Computed values

Ag₆AlF₈ (P3̄m1); r2SCAN; Ag 4d PDOS at EF (states/eV/Ag atom): 0.020; Al 3p PDOS at EF (states/eV/Al atom): 0.017; F 2p PDOS at EF (states/eV/F atom): 0.032
Ta₂Nb₄C₃P₃ (C2/c); r2SCAN; Ta 5d PDOS at EF (states/eV/Ta atom): 0.40; Nb 4d PDOS at EF (states/eV/Nb atom): 0.54; C 2p PDOS at EF (states/eV/C atom): 0.084; P 3p PDOS at EF (states/eV/P atom): 0.13